Formula	Space group	System	Functional	Mean outward shift of the defect site's first shell of neighbours [Å]	Largest shift of a host atom [Å]
AlGaIn4P6	P3m1	neutral phosphorus vacancy defect (site 4 of 6), calculated in a cell of 48 atoms	r²SCAN	-0.063	0.506